Simulation summary

When a vacancy–Ca defect pair (VGa–CaGa) in GaN (gallium mononitride) (total magnetic moment 2 μB for q = +2 and 1 μB for q = +1) is calculated with r²SCAN + one-dimensional multiphonon theory with HSE06 coupling (remark: the same atoms are lower as another defect; one charge would lose its carrier to a band; such values missed their lab check badly, and real capture can be far faster), the direct multiphonon capture cross-section at 300 K (hole capture at charge +1) is 8e-21 cm².
When a vacancy–Cu defect pair (VZn–CuZn) in ZnO (zinc monoxide) (total spin moment of 2 μB in the -1 charge state and 1 μB in the -2 charge state, with a metastable structure in the -1 charge state) is calculated with r²SCAN + one-dimensional multiphonon theory with HSE06 coupling (remark: from an extrapolated curve; such values missed their lab check badly, and real capture can be far faster), the direct multiphonon capture cross-section at 300 K (hole capture at charge -2) is 4.8e-15 cm².